crystal, symmetry, system, method, strain energy [meV/atom], avg. in-plane stress (+ = tension) [GPa]
In3AlAs4, R3m, -0.75% biaxial strain in the (0001) plane, GGA-PBE, 1.131, -0.853